[mBEEF] TiVSn2O8 (Immm) (remark: doubtful: the cell and its end members may not have kept one structure): mixing enthalpy with respect to Cmmm VSnO4 and Cmmm TiSnO4 = 5.358 meV per atom